At the GGA-PBE level, Au4Ag [C2/m] shows a density of states within about 0.2 eV of the Fermi level of 0.274 states/eV per atom. According to GGA-PBE, hexagonal ZrN (zirconium(III) nitride) [P6_3/mmc] has a density of states within about 0.2 eV of the Fermi level of 0.372 states/eV per atom. According to LDA, hcp nickel(0001) surface (18.1 Å film) has a density of states within about 0.2 eV of the Fermi level of 1.982 states/eV per atom, a spin polarisation near the Fermi level of -82.35 % and a largest spin moment on one atom of 0.692 μB. According to WC, orthorhombic TaMo2(001) surface [Cmcm] (11.2 Å film) (remark: doubtful) has a density of states within about 0.2 eV of the Fermi level of 0.756 states/eV per atom.